Within MS-B86bl, TiIrCo4 (space group F-43m) (+2.4% uniaxial strain along [001]) (remark: doubtful) is found to have a magnetic moment of 1.03 μ_B/atom. ZrTiVN$_{3}$ (space group P3m1) was studied in DFT (PBEsol), where its theoretical band gap E$_{g}$ equals 0.00 eV. Ba3Au2P4 (space group C2/m) was studied in HISS, where its average volume per atom equals 24.7 Å³/atom. Pu4BiN3 (space group Pm-3m) was studied in rVV10, where its average volume per atom equals 21.2 Å³/atom. Within r2SCAN meta-GGA, Ti$_{4}$NiGaN$_{2}$ (space group P$\bar{6}$m2) is found to have an average volume per atom of 12.4 Å³/atom. C$_{6}$H$_{5}$BrN$_{2}$ (space group P$\bar{1}$) (at 4 GPa) was studied in optPBE-vdW, where its theoretical minimum direct energy gap equals 1.818 eV. CAl$_{4}$Cl$_{6}$O (space group R3m) (at 1 GPa) was studied in evGW0@PBEsol, where its theoretical band gap E$_{g}$ equals 4.40 eV. NbMoCu3Al3 (space group Pmm2) (-2.4% uniaxial strain along [001]) was studied in HSE06 hybrid DFT, where its DOS within ~0.2 eV of E$_{F}$ equals 0.360 states/eV per atom.